Al2BiLaO6 [P42/mcm] / r2SCAN0 (remark: doubtful: it includes the strain energy of another functional's geometry) / energy per atom referenced to the I-42m atomic arrangement: 4.551 meV per atom